Simulation summary

BLYP gives the (110) facet of tetragonal Ti<sub>4</sub>AuZn in P4/mmm (film thickness 6.4 Å) a DOS within ~0.2 eV of E<sub>F</sub> of 1.688 states/eV per atom.